Simulation summary

Ga substituting for As near the interface of HfO<sub>2</sub> on GaAs(110), 1.1 Å into the GaAs from interface 1, the upper (110) face of GaAs against HfO<sub>2</sub>, site bonded to 3 Ga + 1 Hf
functional: r2SCAN meta-GGA
remark: one site in one model; not converged with the cell's size; the same calculation in HSE06 missed its lab check
trap energy E<sub>T</sub> − E<sub>V</sub> for the 0/-1 transition, with respect to the GaAs valence band: 0.69 eV
trap energy E<sub>T</sub> − E<sub>V</sub> for the -1/-2 transition, with respect to the GaAs valence band: 0.80 eV

clean Ge(001)-2×1, reaction H2S(g) → SH* + H* (dissociative adsorption) at neighbouring atoms of two dimers in one row (bare Ge and bare Ge), 2.56 nm² cell
functional: r2SCAN+rVV10
d(S–Ge) at the TS (bond formed): 2.40 Å
d(H–Ge) at the TS (bond formed): 1.85 Å
transition-state interatomic distance of the S–H bond broken in the reaction: 1.70 Å
lower limit of the transition-state imaginary frequency: 762 1/cm

Ti<sub>5</sub>Si<sub>3</sub> in No. 193, He bound to the Ti vacancy, lowest-energy Ti site
functional: PBEsol on rescaled r2SCAN geometries
remark: not checked against measurements
log10 of the vacancy concentration per host atom required to trap 50% of the He at 100 °C: -11.3
log10 of the vacancy concentration per host atom required to trap 50% of the He at 400 °C: -6.6
log10 of the vacancy concentration per host atom required to trap 50% of the He at 800 °C: -4.4

dissociation of adsorbed CoH(PF<sub>3</sub>)<sub>4</sub> into adsorbed CoH(PF<sub>3</sub>)<sub>3</sub> and PF<sub>3</sub> on the Si-terminated CoSi<sub>2</sub>(111) surface precovered with 16.1 silicon atoms per nm², surface cell area 1.49 nm²
functional: harmonic transition-state theory on r2SCAN+rVV10//rev-vdW-DF2
remark: the same calculation in rev-vdW-DF2 missed its lab check on clean surfaces' barriers; the barrier may be too high, as the path starts above the reactants' lowest state; the saddle is mainly another motion than the bond's breaking; may be too fast, as any rise to the separated fragments isn't counted
log10 of the forward rate coefficient in s⁻¹ at 200 °C: 2.9
log10 of the forward rate coefficient in s⁻¹ at 300 °C: 4.4
log10 of the forward rate coefficient in s⁻¹ at 400 °C: 5.5
log10 of the probability of reaction per surface impingement from the gas at 300 °C: -8.6

pristine rutile GeO<sub>2</sub>(110) after adsorption of 8.4 HF/nm², 1.07 nm² surface cell
functional: rev-vdW-DF2//r2SCAN+rVV10
remark: sensitive to the slab's thickness
vacuum level offset between the modified and unmodified surfaces (modified minus unmodified), referenced to the bulk-like region of the slab: -0.01 eV

reaction TiCpCl3* → TiCpCl2* + Cl* on Al-terminated γ-TiAl(110) precovered with 17.5 Al per nm², surface cell area 1.37 nm²
functional: harmonic transition-state theory on optB88-vdW//rev-vdW-DF2
remark: the same calculation in rev-vdW-DF2 missed its lab check on clean surfaces' barriers; may be too fast, as any rise to the separated fragments isn't counted
log10 of the probability of reaction per surface impingement from the gas at 300 °C: 0.0

Cu in No. 225, atomic boron adsorbed on the (111) surface, B adsorbed at the A-type step (close-packed, square microfacet) of unreconstructed (557), terrace width 12.4 Å, 7.6 Å of step per B, coordinated to 2 Cu at the step foot and 2 Cu at the step edge
functional: DFT (PBEsol)
remark: converged only to about 0.04 eV
work function change relative to the clean surface: 0.14 eV

GaAs, iron replacing gallium, total magnetic moment 5 μB for q = 0 and 4 μB for q = -1
functional: r2SCAN meta-GGA
remark: such energies were too low in their lab check
photon energy of vertical emission on electron capture at charge 0, if radiative: 0.41 eV
vertical photoionisation energy for electron release from charge state -1: 0.54 eV
vertical luminescence energy for valence-band hole capture, initial defect charge -1: 0.42 eV
Franck-Condon photoionization energy for hole release from charge 0: 0.55 eV

hydroxylated monoclinic ZrO2(001), with 7.5 bridging OH per nm², reaction O-H* + Ta(NtBu)(NEt2)3 → O-Ta(NtBu)(NEt2)2* + HNEt2 (first ligand exchange), 1.07 nm² cell
functional: r2SCAN+rVV10
remark: crowded by its periodic images
ZPE(TS) − ZPE(adsorbed state): -0.02 eV
ZPE(TS) − ZPE(separated reactants): -0.03 eV

amorphous gallium zinc oxide with an atomic Ga:Zn ratio of 1:1, mean spectrum of 8 random O atoms, undefected host, quenched structure no. 5, broadening width 1 eV, energies corrected to reproduce the experimental peak in ZnO
functional: LAK with a full core hole on r2SCAN geometries
remark: such values missed their lab check; a learned potential made the glass
oxygen K-edge photoabsorption onset (defined by σ reaching 0.25 Mb): 532.39 eV
centre of gravity of the oxygen K-edge X-ray absorption spectrum over 528–548 eV: 538.72 eV
O K-edge NEXAFS peak energy (sole peak): 535.3 eV

beta-Si3N4 in P63/m, Ti on Si's site next to a vacancy of N, on the N site with 3 Si neighbours at a mean 1.73 Å, net spin 0 μB at charge -1 and 1 μB at charge -2, in a metastable form at charge -2
functional: r2SCAN meta-GGA
remark: this method missed its lab check
(−/2−) double acceptor level above the valence band: 3.64 eV
(−/2−) double acceptor level below the conduction band: 1.35 eV

gaseous AlMe3(NMe3), name: trimethyl(trimethylamine)aluminium
functional: binary-encounter-Bethe (BEB) theory on G0W0 levels//ωB97X-D3(BJ)
remark: not checked against measurements
total electron impact ionisation cross-section at 70 eV: 24.9 Å²
total electron impact ionisation cross-section at 100 eV: 23.9 Å²
total electron impact ionisation cross-section at 200 eV: 18.6 Å²
total electron impact ionisation cross-section at 500 eV: 10.7 Å²
total electron impact ionisation cross-section at 1000 eV: 6.44 Å²